## alpha-As2Te3 (C2/m), S on Te's site, on the 4i site with 3 As neighbours at a mean 2.82 Å
HSE06 hybrid DFT results
remark: this charge state isn't settled
minimum S–As interatomic distance in charge state 0: 2.18 Å
magnitude of the S displacement from its lattice site for defect charge 0: 0.41 Å
minimum S–As interatomic distance in charge state -2: 2.30 Å
magnitude of the S displacement from its lattice site for defect charge -2: 0.40 Å